Calculated properties

a-SiOₓ (x = 1.5, Si$_{44}$O$_{66}$ model), one N2 molecule | PBE0-D3(BJ) on r2SCAN+rVV10 geometries (remark: not checked against measurements; the glass is a bond-switching model; in some cells the top is approximate, as no saddle converged, or a lower site may be missing) | median percolation barrier for diffusion through 5 glass cells, each measured from its deepest site: 1.30 eV
Ga on As's site near the interface of Al2O3 on cation-terminated In0.5Ga0.5As(001), 7.9 Å into the In0.5Ga0.5As from interface 2, the lower cation-terminated (001) face of In0.5Ga0.5As against Al2O3, at a site bonded to 2 Ga + 2 In | hybrid DFT (HSE06) (remark: one site in one model) | total spin magnetic moment (q = -2): 0.00 μ_B | minimum bond length at the Ga atom (Ga–Ga bond), charge state -2: 2.388 angstrom | IAO charge of the Ga atom, charge state -2: -0.46 e
TiC (space group Fm-3m), (211) surface plane, relaxed 15.9 Å slab, p(1×1), C and Ti terminations from a cut that shares one atomic plane between the sides, C-terminated surface, Ti atom 0.73 Å beneath the outermost atom | DFT (r2SCAN) (remark: may depend on the slab's thickness; r2SCAN probably overstates the clean faces' magnetism; the clean faces are a reconstruction, which may need heat to form) | vertical shift from the bulk lattice site (positive towards the vacuum): -0.16 angstrom | in-plane displacement from the bulk position: 0.11 angstrom | net Bader charge: 1.65 e | shortest titanium-carbon distance: 2.031 angstrom | magnetic moment on the atom: 0.00 μ_B
TaB$_{2}$ (space group P6/mmm), F$_{i}$ migration | RPBE on rescaled r2SCAN geometries (remark: not checked against measurements; the real crystal is probably full of vacancies, unlike this ideal one) | migration barrier for 3D diffusion without ZPE correction: 1.05 eV | energy barrier to diffusion in 3D with zero-point vibrational energy from r2SCAN: 1.03 eV
the gas-phase silylation VCl4 + SiH2Cl2 → V(SiHCl2)Cl3 + HCl | transition-state theory with Eckart tunneling on r2SCAN-D4//ωB97X-D3(BJ) (remark: not checked against measurements; spin-contaminated) | base-10 logarithm of the limiting high-pressure rate constant k$_{∞}$ in cm³ molecule⁻¹ s⁻¹ at 100 °C: -35.9 | base-10 logarithm of the limiting high-pressure rate constant k$_{∞}$ in cm³ molecule⁻¹ s⁻¹ at 200 °C: -31.3 | base-10 logarithm of the limiting high-pressure rate constant k$_{∞}$ in cm³ molecule⁻¹ s⁻¹ at 300 °C: -28.2 | base-10 logarithm of the limiting high-pressure rate constant k$_{∞}$ in cm³ molecule⁻¹ s⁻¹ at 400 °C: -26.1
β-Si$_{3}$N$_{4}$(0001) with a mixed termination of 6.0 NH$_{2}$ nm⁻² and 6.0 NH nm⁻², etch step (*N)2(*NH)SiF + HF(g) + H2O(g) → (*N)2SiF2···*NH2 + H2O(g) (HF adding across the Si-N back bond (to *NH), with H2O as the proton's relay; biaxially strained by -2%), in-plane cell area of 1.44 nm² | transition-state theory on r2SCAN+rVV10 (remark: this method missed its lab check on barriers; other bonds change too; the products lie above the transition state) | log10 of the forward rate constant (s⁻¹) at 25 °C, starting from the adsorbed reactant: -9.3 | log10 of the forward rate constant (s⁻¹) at 250 °C, starting from the adsorbed reactant: -0.1 | log10 of the forward rate constant (s⁻¹) at 600 °C, starting from the adsorbed reactant: 4.8
polar orthorhombic (Pca21) ZrO$_{2}$ with Mg on 3.12% of the cation sites and Nb on 6.25% of the cation sites, stress-free boundary conditions, one quasirandom Zr$_{29}$Nb$_{2}$MgO$_{64}$ simulation cell, whole-cell polarization switching that swaps polar and spacer layers | r2SCAN+rVV10 | mean anion displacement relative to the cations: 0.564 angstrom | average dynamical charge per anion along the switching path: -1.98 e
the reaction (CH3)2NNH2* → N(CH3)2* + NH2* on Ir(111) precovered with 1.9 (EtCp) per nm², 1.61 nm² cell | optB88-vdW//rev-vdW-DF2 (remark: the same calculation in rev-vdW-DF2 missed its lab check on clean surfaces' barriers; the clean surface's cell may differ in width) | transition-state energy relative to that on the clean surface, both referenced to the gas phase: 0.54 eV
interstitial C near the interface of SiO2 on the polar faces of 4H-SiC (model 3), 4.8 Å into the amorphous SiO2 from interface 1, the Si face, (0001), of 4H-SiC against SiO2, bonded to 1 O + 1 Si at charge +2, bonded to 1 O + 2 Si at charge -2 | hybrid DFT (HSE06) (remark: one site in one model; one charge is only metastable; includes a wider rearrangement of the stack; the defect moves or rebonds away from this site; its depth differs with its charge; this method missed its lab check) | 0/-1 trap level above the valence band edge of amorphous SiO$_{2}$: 6.06 eV | (0/-1) charge transition level below the CBM of amorphous SiO$_{2}$: 1.41 eV
the reaction Al(CH3)2Cl* → Al(CH3)Cl* + CH3* on Al-terminated Al3Ta(110) precovered with 8.6 CH3 per nm², 1.4 nm² cell | RPBE//rev-vdW-DF2 (remark: the layer has a lower arrangement that the search missed; the layer rearranges into a higher form than its reference, and a lower one may exist) | TS energy vs. gas-phase reactant: 4.58 eV
free-standing (0001) film of hexagonal La$_{2}$O$_{3}$, space group P-3m1, 4 cation layers thick, Miller indices referred to a 3.9 × 3.9 × 6.1 Å cell, 2×2 surface cell, 3 HF adsorbed per 53 Å² cell on each surface | r2SCAN+rVV10 (remark: not checked against measurements; the film left that phase as it relaxed, and what it became depends on the search; the phase may yet survive in DFT) | separation of cation layers 1 and 2 (layer 1 outermost, mean of the two faces): 3.319 angstrom | separation of cation layers 2 and 3 (layer 1 outermost, mean of the two faces): 3.154 angstrom
bixbyite In$_{2}$O$_{3}$, pair made of In-site Hf and O-site N (Hf$_{In}$–N$_{O}$), q = 0, 6-fold coordinated In site, host In–O bond lengths 2.13–2.23 Å | DFT (r2SCAN) | Bader charge of one O atom 3.2 Å from the defect center: -1.29 e | Bader charge of one O atom 3.4 Å from the defect center: -1.28 e | Bader charge of one In atom 3.5 Å from the defect center: 1.93 e | avg. Bader charge (2 O sites, 3.6 Å from defect center): -1.29 e | Bader charge of one In atom 3.8 Å from the defect center: 1.93 e | Bader charge of one O atom 4.4 Å from the defect center: -1.29 e
amorphous In-Ga-Zn oxide (In:Ga:Zn = 2:1:1), Zn atom (bonded to 4 O at 1.89 to 2.00 Å), defect-free, quenched sample 8 | r2SCAN with semicore states (remark: such values missed their lab check; a learned potential made the glass) | electric quadrupole interaction constant C_Q(⁶⁷Zn): -16.3 MHz
shorted parallel-plate capacitor made of (0001)-oriented WZ Al$_{0.67}$Sc$_{0.33}$N and (111)-oriented, titanium-terminated TiN electrodes, 8 cation planes thick, ordered alloy with zigzag chains of the rarer cation, rock-salt TiN strained to fit the film, abrupt single-domain model, with 1/3 H added for each outermost cation at its top interface, at the top electrode | LDA on r2SCAN+rVV10 geometries (remark: the same calculation in r2SCAN+rVV10 missed its lab check; the electrode is strained by up to 5.6%; includes any change in the interface's bonding) | electron barrier change ΔΦ$_{n}$ upon polarization switching (away from the electrode minus toward it): -0.64 eV
single In adatom at a close-packed step of W(110) | RPBE (remark: the same calculation in r2SCAN+rVV10 missed its lab check on barriers) | upper-terrace diffusion barrier (hopping): 0.166 eV | ledge diffusion barrier, hopping at the foot of the step: 0.205 eV | step-edge crossing barrier for a downward hop, referenced to the adatom at the upper edge: 0.346 eV | excess energy of the hop-down transition state over the terrace-hop transition state: 0.217 eV
formation of WO(OH)Cl$_{2}$F from WO$_{2}$Cl$_{2}$ and HF via gas-phase addition | transition-state theory with Eckart tunneling on ωB97M-V//ωB97X-D3(BJ) (remark: not checked against measurements; part of the path wasn't followed, so the barrier may be higher; may be far slower at low pressure) | base-10 logarithm of the limiting high-pressure rate constant k$_{∞}$ in cm³ molecule⁻¹ s⁻¹ at 100 °C: -17.1 | base-10 logarithm of the limiting high-pressure rate constant k$_{∞}$ in cm³ molecule⁻¹ s⁻¹ at 200 °C: -16.3 | base-10 logarithm of the limiting high-pressure rate constant k$_{∞}$ in cm³ molecule⁻¹ s⁻¹ at 300 °C: -15.8 | base-10 logarithm of the limiting high-pressure rate constant k$_{∞}$ in cm³ molecule⁻¹ s⁻¹ at 400 °C: -15.4